First-principles data

| Crystal | Symmetry | Method | Remark | Result |
|---|---|---|---|---|
| In6AlAs5Sb2 | P1 | HSE06 | - | computed widest gap in the density of states around E_F 0.397 eV; computed occupied-unoccupied gap 0.397 eV |
| MnFe3PtPd | Pmm2 | r2SCAN+rVV10 | doubtful: it includes the strain energy of another functional's geometry | ΔE_f -0.14 eV atom⁻¹ |